α-cristobalite SiO2(101) surface with 4.9 single silanol groups per nm², band of the antisymmetric Mo-Cl stretch of Cl bonded to Mo (one mode per cell) at the reacting site after the step O-MoCl4* + AlEt3 → O-MoEtCl3* + AlEt2Cl (earlier: MoCl5 binds at O-H and loses Cl as HCl), lateral cell size 1.6 nm² by rev-vdW-DF2 (remark: such values missed their lab check in r2SCAN+rVV10; the product may have lower forms; less sure, as it couples to atoms that were held) => harm. freq. 369 cm-1
GaN (gallium nitride), Ga-site In adjacent to a vacant Ga site, charge 0, spin 3/2, about Cs symmetry, nucleus: Ga with 4 N at 1.92 to 1.94 Å, 1.94 Å from the atom with the most spin, mean of 2 alike by r²SCAN on HSE06 geometries (remark: the isotropic part lacks core polarization; in a test radical the isotropic part was over 25% off the all-electron value) => ⁶⁹Ga isotropic hyperfine coupling -34.0 MHz, ⁶⁹Ga anisotropic hyperfine parameter b (A∥ = a + 2b) -0.28 MHz